Computed values

According to r2SCAN meta-GGA, an In atom (with a share of the trapped electrons; neighbours O at 2.15, 2.22 and 2.33 Å; nearest metal Zn at 3.01 Å; 2.03 Å from the defect) at an O vacancy holding one H (charge -1; as H on metal; the missing O was bonded to 2 In and 1 Ga; nearest metals Zn at 1.7 Å, In at 2.0 Å, In at 2.5 Å, Zn at 3.0 Å and Ga at 3.5 Å) in amorphous InGaZnO4 quenched at 270 K/ps (remark: a learned potential made the glass; it may ionize in a larger cell; metals trap two of the electrons, and in HSE06 such forms are almost never as stable as charge +1) has a gain of s electrons in the atom's sphere (relative to the same atom without the defect) of 0.20.